{"formula": "C11b-MoSi2(110)/N (11.3 nm⁻²)/C11b-MoSi2(110) stack", "case": "written bottom/top, parallel close-packed rows", "xc": "DFT (r2SCAN)", "remark": "an idealized interface; a lower structure may exist", "net areal charge of the N from Bader (QTAIM) partitioning [e/nm²]": -23.9}